Computed values

| Crystal | Method | Remark | BDE(0 K) [eV] |
|---|---|---|---|
| gas-phase dissociation SiMe3I → SiMe2I + CH3 | B2GP-PLYP-D3(BJ)//ωB97X-D3(BJ) | not checked against measurements | 3.78 |
| gas-phase dissociation WCp → W + Cp | CCSD(T)//ωB97X-D3(BJ) | not checked against measurements; some of this molecule's thresholds have a large triples correction; a ground state's spin is unsure; a structure keeps a stray imaginary mode | 3.43 |
| gas-phase dissociation AsHMe → AsH + CH3 | CCSD(T)//ωB97X-D3(BJ) | not checked against measurements | 2.43 |
| gas-phase dissociation LuMe → Lu + CH3 | PBE0-D3(BJ)//ωB97X-D3(BJ) | not checked against measurements; an atom's spin-orbit lowering may be too small | 3.10 |
| gas-phase dissociation BMe(OEt) → B(OEt) + CH3 | r²SCAN-D4//ωB97X-D3(BJ) | not checked against measurements | 2.55 |
| reaction TiFCl(g) → TiCl(g) + F(g) | B2GP-PLYP-D3(BJ)//ωB97X-D3(BJ) | not checked against measurements | 6.42 |
| gas-phase dissociation GeCl3(NHMe) → GeCl3 + NHMe | r²SCAN-D4//ωB97X-D3(BJ) | not checked against measurements | 3.01 |
| reaction SnOI$_{2}$(g) → SnI$_{2}$(g) + O(g) | B2GP-PLYP-D3(BJ)//ωB97X-D3(BJ) | not checked against measurements | 2.55 |